trigonal PtHf3Te8 (#164)
functional: r²SCAN
remark: doubtful: it includes the strain energy of another functional's geometry
formation energy from the elements: -0.85 eV per atom

monoclinic Al2SeSCl2 (#6), uniaxial strain ε = +1.2% along [010]
functional: GW (G₀W₀@HSE06)
absorption edge at α = 10 μm⁻¹: 6.630 eV
reflectivity at 589 nm: 9.542 %
n at 589 nm: 1.894
extinction coefficient k at 589 nm: 0.000
n at 193 nm: 2.490
extinction coefficient k at 193 nm: 0.057

orthorhombic Fe2NbZr2 (#71)
functional: PBEsol
density ρ: 7.811 g/cc
average nearest-neighbour interatomic distance: 2.507 angstrom
a-axis lattice constant: 3.715 angstrom
lattice parameter b: 5.298 angstrom
lattice constant c: 8.362 angstrom
average of the 3 shortest interatomic distances from the Fe site: 2.359 angstrom

hexagonal ZnCdSSe (#186)
functional: PBEsol
Voigt–Reuss–Hill shear modulus: 21.77 GPa
Young's modulus (Voigt–Reuss–Hill average): 58.55 GPa
C11: 92.69 GPa
C12: 50.68 GPa
C13: 42.29 GPa

MgCdPbHgSe4 (I-4), at 6 GPa
functional: GLLB-SC
calculated band-gap energy: 1.83 eV

monoclinic Ti6CSe2 (#12), (001) biaxial strain, ε = -2.4%
functional: PBEsol
mean density of states in a window of roughly ±0.2 eV centred on EF: 0.643 states/eV per atom
strain-induced change in total energy: 13.34 meV atom⁻¹
avg. in-plane stress (+ = tension): -6.391 GPa

I (I4/mmm), at 6 GPa
functional: rev-vdW-DF2
mean density of states in a window of roughly ±0.2 eV centred on EF: 0.471 states/eV per atom
⟨vF⟩: 12.81 10⁵ m/s

orthorhombic CuV2 (#69), (001) biaxial strain, ε = +1.6%
functional: TPSS
mean density of states in a window of roughly ±0.2 eV centred on EF: 0.871 states/eV per atom
⟨vF⟩: 3.300 10⁵ m/s

tetragonal Mo2W4NbTa (#115)
functional: SCAN
mean density of states in a window of roughly ±0.2 eV centred on EF: 0.404 states/eV per atom

orthorhombic In4AuIrBa2 (#38)
functional: PET-OMat-S (machine-learned potential)
bulk elastic modulus: 41 GPa

monoclinic Sn4PbSe5 (#12), (001) biaxial strain, ε = +1.2%
functional: GAM
strain-induced change in total energy: 1.999 meV atom⁻¹
avg. in-plane stress (+ = tension): 0.895 GPa

hexagonal V3Hf2N5 (#187)
functional: PBEsol
mean density of states in a window of roughly ±0.2 eV centred on EF: 0.396 states/eV per atom

LaNi4Ag (F-43m)
functional: SCAN
remark: doubtful: it includes the strain energy of another functional's geometry
formation energy from the elements: -0.12 eV per atom

monoclinic Pt6PdRuGe4 (#6)
functional: PBEsol
density ρ: 15.47 g/cc
average nearest-neighbour interatomic distance: 2.479 angstrom
a-axis lattice constant: 5.882 angstrom
lattice parameter b: 3.970 angstrom
lattice constant c: 7.669 angstrom
conventional unit cell angle β: 90.82 degrees

monoclinic Y5O7 (#12)
functional: HSE06
mean density of states in a window of roughly ±0.4 eV centred on EF: 0.096 states/eV per atom

BaZrPd2Sb2 (P-3m1), +3% biaxial strain in the (0001) plane
functional: SCAN
mean density of states in a window of roughly ±0.2 eV centred on EF: 0.534 states/eV per atom